Computed values

formula; symmetry; method; total magnetic moment per atom [μB per atom]
tetragonal Ga3Fe5N; No. 107; r2SCAN; 1.1